Computed values

* two-atom system of uncharged S and As in free space, lowest electronic state found, spin-unrestricted: scalar-relativistic r2SCAN twice the total spin projection (2S_z) at 1.1 Å 1, twice the total spin projection (2S_z) at 1.2 Å 1, twice the total spin projection (2S_z) at 1.3 Å 1, twice the total spin projection (2S_z) at 1.4 Å 1, twice the total spin projection (2S_z) at 1.5 Å 1, twice the total spin projection (2S_z) at 1.6 Å 1
* gaseous 4-CF3C6H4NH2, name: 4-(trifluoromethyl)aniline: r2SCAN-D4//ωB97X-D3(BJ) (remark: this method's mean absolute error is over its lab check's limit) ionization energy without geometry relaxation 8.18 eV
* dissociation of adsorbed Ti(NH)Cl3 into adsorbed TiNCl3 and H on the N/Ti-terminated TiN(100) surface: RPBE//rev-vdW-DF2 forward activation barrier from the adsorbed reactant 1.63 eV
* gas-phase dissociative ionization e⁻ + SiHMe(OEt)2 → SiH(OEt)2 + CH3⁺ + 2 e⁻: r2SCAN-D4//ωB97X-D3(BJ) (remark: not checked against measurements) thermochemical threshold at 0 K 13.86 eV
* dissociative electron attachment to gas-phase MoCl5(NH2) producing MoCl5⁻ and NH2: r2SCAN-D4//ωB97X-D3(BJ) (remark: not checked against measurements) thermochemical threshold at 0 K -2.33 eV
* free-standing (001) slab of monoclinic (P21/c) ZrO2 with 6 cation layers, with 2 × (O replaced by 2 F) on each face per 27 Å² cell: r2SCAN+rVV10 (remark: not checked against measurements; the k-mesh can miss a band edge) ionisation energy (mean of both faces) 9.42 eV, depth of the conduction band minimum below the vacuum level, averaged over both faces 5.12 eV, computed VBM–CBM gap (counting any surface states) 4.30 eV
* formation of the AlH⁺/OH⁻ ion pair in electron collisions with free AlH(OH) molecules: ωB97M-V//ωB97X-D3(BJ) (remark: not checked against measurements) thermochemical threshold at 0 K 10.36 eV
* reduced-density amorphous InGaZnO4 (ρ = 5.53 g cm⁻³), O atom (bonded to 3 Ga; 3.60 Å from the defect) at an O vacancy (charge +2; the missing O was bonded to 3 In and 1 Ga; nearest metals Ga at 2.1 Å, In at 2.3 Å, In at 2.6 Å, In at 2.6 Å and Ga at 3.3 Å): LAK on r2SCAN geometries (remark: such values missed their lab check; a learned potential made the glass; includes a lasting rearrangement of the glass) C_Q (e²qQ/h) of ¹⁷O 4.24 MHz
* Ni3Al [Pm-3m], C trapped at a vacancy of Al, C next to 6 Ni, including the vacancy's formation, C taken from diamond, removed Al referred to the pure element: r2SCAN+rVV10 on rescaled r2SCAN geometries (remark: not checked against measurements; run without spin, though r2SCAN would give the crystal moments) solution energy E_sol excluding zero-point energy 3.40 eV
* rhombohedral LN [R3c, no. 161], interstitial Cr atom: r2SCAN with HSE06 band edges (remark: a lower state may be missing; an unsure finite-size correction; the guest may have taken a host atom's site) zero-phonon line for electron capture in charge state +4 3.20 eV, lattice relaxation energy for electron capture by the +4 charge state 0.99 eV, mean phonon energy of the q → q − 1 electron-capture transition with q = +4 72 meV, lower bound to the Huang-Rhys S factor for electron capture at a centre in charge state +4 13.7, classical energy barrier to non-radiative electron capture by the defect in charge state +4 1.23 eV, emission linewidth at 300 K for electron capture by the +4 charge state 0.67 eV
* gaseous Nb(SH)2⁻, anion of: bis(sulfanyl)niobium: ωB97M-V//ωB97X-D3(BJ) (remark: a ground state's spin is unsure) multiplicity of the most stable spin state 5
* 4H-carborundum, pair made of an interstitial O atom and a Be dopant on a Si site, 4H polytype, charge -2, Cs symmetry: DFT-r2SCAN oxygen–carbon bond distance in the defect center 1.424 angstrom, beryllium–oxygen bond distance in the defect center 1.529 angstrom, total magnetic moment (spin contribution) 0 μ_B